Calculated properties

When an F atom (bonded to S; F-S 1.57 Å; one of 2 alike) of intact adsorbed SF4 on adsorbate-free Ir (111) facet (adsorbate coverage of 0.98 per nm²) is calculated with r2SCAN ΔSCF on r2SCAN+rVV10 geometries (remark: not checked against measurements; at best metastable, as a reacted form is lower), the ΔE<sub>B</sub>(F 1s) + Φ(adsorbate-free surface), relative to gaseous SF<sub>4</sub> F bonded to S at 1.56 Å is -3.10 eV, the initial-state part of the F 1s shift (relative to F bonded to S in gaseous SF4, F-S 1.56 Å, after adding the adsorbate-free surface's work function) is 0.04 eV and the final-state (screening) part of the F 1s shift (relative to F bonded to S in gaseous SF4, F-S 1.56 Å, after adding the adsorbate-free surface's work function) is -3.14 eV. We ran PBEsol ΔSCF on r2SCAN+rVV10 geometries on an F atom (bonded to Si of the surface; accepting an H bond from F) of reacted F2 (split into F (on Si) and HF (with H from the slab, with no bond to the surface)) on 4H-SiC(0001):H (one H on every first-layer Si) (adsorbate coverage of 1.02 per nm²) (remark: not checked against measurements; other products may be lower) and found that its chemical shift ΔE<sub>b</sub> of the fluorine 1s binding energy relative to fluorine bonded to fluorine in F<sub>2</sub> vapour is -5.51 eV.